Simulation summary

rock-salt MgO with 1 Li in place of Mg and 1 F in place of O in a 16 f.u. cell, lowest arrangement found, stress-free, space group I4mm, pseudocubic axes a ≤ b ≤ c
functional: PBEsol on r2SCAN+rVV10 geometries
remark: not checked against measurements
⟨Z*aa⟩ of Mg: 1.96 e
average Mg Born charge Z* parallel to b: 1.95 e
mean Mg Born charge Z* parallel to the c axis: 1.95 e
⟨Z*aa⟩ of Li: 0.98 e
average Li Born charge Z* parallel to b: 1.10 e
mean Li Born charge Z* parallel to the c axis: 1.10 e